Calculated properties

r²SCAN+U run on LiMnPO5 (No. 155) finished: average volume per atom = 10.2 Å3/atom
r2SCAN run on Gd2LuAu2 (No. 127) finished: average volume per atom = 25.4 Å3/atom